- Zn3IrLa (Cmcm): r²SCAN free-carrier plasma energy without interband screening 4.24 eV, minimum unscreened plasma energy over polarizations 3.56 eV, lowest volume plasmon energy Ep 12.39 eV, plasmonic FOM (−Re ε/Im ε) at 633 nm 0.46, solar absorptance of an opaque sample 36 %, luminous transmittance T_lum for a 10 nm thin film 29 %